Computed values

Calculations on GaAl2N3 in Cmc21 with DFT-r2SCAN yield an E_form of -1.30 eV per atom.
With DFT-r2SCAN, we obtain for a (0001)-oriented CaTiSiF2 surface in P3m1, no. 156 (remark: may be polar) a surface energy of 0.38 J/m2.
With Boltzmann equation in the hybrid HSE06, we obtain for K7Ba5Cu7O12 in Cm (temperature: 300) an average lattice thermal conductivity at 300 K from the Boltzmann transport equation (HSE06) of 1.37 W/mK, a HSE06 Boltzmann-transport lattice thermal conductivity κ_l along the poorest-conducting direction at 300 K of 1.31 W/mK, a lattice thermal conductivity anisotropy ratio κ_max/κ_min at 300 K (BTE, HSE06) of 1.10, a mean relative phonon linewidth at 300 K (HSE06) of 4.3 % and an off-diagonal share of the phonon thermal conductivity at 300 K calculated with HSE06 of 25 %.
Calculations on a (061)-oriented Co5Ni7 surface in Cmmm, no. 65 with DFT-r2SCAN yield a surface energy of 2.24 J/m2.